crystal, symmetry, system, theory, remark, result
a-In-Ga-O (cation ratio In:Ga = 1:5), -, "Ga atom (neighbours O at 1.90, 1.94, 1.95, 2.17 and 2.33 Å; H at 1.58 Å; nearest metal Ga at 2.96 Å; 1.58 Å from the defect) at an O vacancy holding one H (charge -1; as H on metal; the missing O was bonded to 4 Ga; nearest metals Ga at 1.4 Å, Ga at 1.8 Å, Ga at 2.3 Å, Ga at 2.5 Å and Ga at 3.3 Å)", LAK on r²SCAN geometries, "such values missed their lab check; a learned potential made the glass; it may ionize in a larger cell; metals trap two of the electrons, and in HSE06 such forms are almost never as stable as charge +1", ⁷¹Ga quadrupolar coupling constant C_Q -33.2 MHz; η (EFG) 0.08
rutile TiO2, P42/mnm, "vanadium (V, which isn't a vacancy) on Ti's site, charge 0, spin 1/2, about C2v symmetry, nucleus: V with 6 O at 1.73 to 2.16 Å, part of the defect and with the most spin", HSE06 hybrid DFT, "transition-metal guests' couplings missed their lab check; its structure isn't quite that of the measured centre; the orbital term is left out, and may be large", ⁵¹V isotropic HFCC -111 MHz; ⁵¹V anisotropic hyperfine coupling constant b (A∥ = A_iso + 2b) -109 MHz
bixbyite In2O3, -, "N_O-Mo_In associate, in its lowest form at each charge", HSE06 hybrid DFT, the supercell may bias an open shell's anisotropy; not checked against measurements, "lower bound over defect orientations of the formation energy change per unit tensile biaxial strain in the (001) plane, charge +1, Fermi level at VBM 22 meV/%; largest (most positive) strain derivative of the formation energy among defect orientations, (001) biaxial tension, charge state +1, Fermi level at the valence band maximum 55 meV/%; minimum ∂E_form/∂ε over orientations, uniaxial tension along [110] with lateral relaxation, charge state +1, Fermi level at Ev -1 meV/%; formation energy change per unit tensile strain under [110] uniaxial stress, highest value over orientations, q = +1, EF at the valence band maximum 26 meV/%"
ligand redistribution TaH(CH3)2Cl2(g) + BH3(g) → TaH2(CH3)Cl2(g) + BH2CH3(g), -, -, transition-state theory with Eckart tunneling on PW6B95-D3(BJ)//ωB97X-D3(BJ), "not checked against measurements; in ωB97M-V at 300 °C it's limited by collisions, so only an upper bound; overstated, as the saddle lies below the reactants; the pair may be trapped as a complex", log10 of the high-pressure-limit rate constant (cm³ molecule⁻¹ s⁻¹) at 100 °C -9.2; log10 of the high-pressure-limit rate constant (cm³ molecule⁻¹ s⁻¹) at 200 °C -9.2; log10 of the high-pressure-limit rate constant (cm³ molecule⁻¹ s⁻¹) at 300 °C -9.1; log10 of the high-pressure-limit rate constant (cm³ molecule⁻¹ s⁻¹) at 400 °C -9.1
RuAl, Pm-3m, "Br migration by the interstitial mechanism, at the highest saddle for diffusion in three dimensions, Br next to 4 Ru and 4 Al, host Ru displaced off the lattice sites", r2SCAN meta-GGA, -, minimum Br-Ru distance 2.25 angstrom; minimum Br-Al distance 2.29 angstrom; Br offset from the closest perfect-lattice Ru position (a vacancy) 0.93 angstrom; bromine hopping distance 0.93 angstrom
"wurtzite AlN alloyed with Mg and Si at 16.7% and 16.7% of the cation sites, respectively", -, "(0001) film at -3% biaxial strain, one quasi-random Al32Mg8Si8N48 cell", r²SCAN+rVV10, -, u_avg (wurtzite internal parameter) 0.3736
the reaction Al(CH3CH(CH2)CH3)(acac)* → Al(CH3CH(CH2)CH3)* + acac* on Al-terminated Ni2Al3(10-11), -, acac: acetylacetonate, rev-vdW-DF2, this method missed its lab check, reaction barrier measured from the adsorbed reactant 1.34 eV
GeS2 glass, -, "reaction S-S + HBr → S-Br + H-S of one molecule with one S-S bond, at one 2.05 Å bond picked for a low transition state, with the attacked S bonded to 1 S and 1 Ge, and the leaving S to 1 S and 1 Ge at an angle of 101° to the bond, in the product", r²SCAN+rVV10, a learned potential made the glass, distance d between the S at the site of attack and the leaving S 3.05 angstrom; distance from the molecule-derived Br to the attacked S site 2.23 angstrom; distance between the Br of the molecule and the transferred H 5.06 angstrom; distance between the leaving-group sulfur and the transferring hydrogen 1.35 angstrom
gaseous CdO, -, name: cadmium monoxide, r²SCAN-D4//ωB97X-D3(BJ), "not checked against measurements; the neutral has a lower form; this method's vertical and adiabatic electronic energies are in an impossible order, so at least one is poor", adiabatic electron affinity 2.16 eV
cubic ordered Ga0.25Al0.75P, P-43m, "Li_i center, an ordered alloy", r²SCAN with HSE06 band edges, a lower state may be missing, maximum stable charge state 1 e; lowest stable charge state 0.00 e
α-cristobalite SiO2(101) with 4.9 single silanols per nm², -, "band of the antisymmetric deformation of CH3 bonded to Si (6 modes per cell) at the reacting site before the step O-SiMe3* + AlCl3 → O-AlCl2* + SiMe3Cl (earlier: SiMe3(NMe2) binds at O-H and loses NMe2 as HNMe2), 1.6 nm² cell", DFT (PBEsol), "not checked against measurements; rough, from few k-points", IR band intensity per simulation cell (sum over both field directions parallel to the surface) 6.5 km/mol
"bare WC(0001), ending in W", -, "ordered monolayer of the amine C10H6F17N (R-NH2 → RNH2*, R = 1H,1H,2H,2H-perfluorodecyl), 2.73 molecules per nm², 1 per cell", r²SCAN+rVV10 on rev-vdW-DF2 geometries, not checked against measurements, "per-molecule reaction energy ΔEr (from the uncoated surface and gaseous reactant, ΔEr < 0 favorable) -2.16 eV; work function of the unfunctionalized surface 5.15 eV"